First-principles data

1. tetragonal SrCuSCl (space group P4/nmm): r2SCAN meta-GGA electron effective mass m* 0.40 m_0